crystal, symmetry, theory, remark, total magnetic moment per atom [μB/atom]
VNb, "Pm-3m, No. 221", PBE+SOC, doubtful, 0.0